stannic oxide (SnO2) (P6_222) by r2SCAN (remark: doubtful) → hole mass (harmonic mean over directions) 6.458 m_e
SrCaTi2O6 (Cmcm), -1% equibiaxial strain in (001) by PBE → hole mass (harmonic mean over directions) 1.565 m_e, energy relative to the unstrained cell 2.528 meV/atom, mean in-plane stress, positive in tension -3.262 GPa
Li2NbAsO6 (R3) by r2SCAN (remark: doubtful) → hole mass (harmonic mean over directions) 3.528 m_e
magnesia (MgO), +3% [111] uniaxial strain, lateral dimensions fixed by PBEsol+D3(BJ) → hole mass (harmonic mean over directions) 0.836 m_e, energy relative to the unstrained cell 9.109 meV/atom, uniaxial stress, positive in tension 10.34 GPa
NiWO4 (P2/c) by PBEsol (remark: doubtful) → hole mass (harmonic mean over directions) 1.596 m_e
ordered Sn0.5Si0.5O2 (C2) by PBEsol (remark: doubtful) → hole mass (harmonic mean over directions) 6.604 m_e
ordered WS0.25Se1.75 (P3m1), (0001) in-plane biaxial strain of +2.4%, no out-of-plane cell relaxation by PBE → hole mass (harmonic mean over directions) 0.839 m_e
1T-hafnium diselenide (P-3m1) by PBE+D3(BJ) (remark: doubtful: the gap is so narrow that the bands may be inverted) → hole mass (harmonic mean over directions) 0.374 m_e
Sr2PbTi3O9 (P4/mmm) by TPSS (remark: doubtful) → hole mass (harmonic mean over directions) 1.417 m_e
Sn2HfTiO6 (Fm-3m) by LDA → hole mass (harmonic mean over directions) 0.352 m_e
InLi3H8N4 (I-4) by revTPSS → hole mass (harmonic mean over directions) 2.462 m_e
GeSi2O6 (C2) by PBE+D3 (remark: doubtful) → hole mass (harmonic mean over directions) 3.402 m_e